| compound | system | method | remark | relative enthalpy ΔH vs. the P31c polymorph [meV/atom] |
|---|---|---|---|---|
| β-Si₃N₄ | 1.5 GPa | DFT (r2SCAN) | doubtful: it includes the strain energy of another functional's geometry | -3.710 |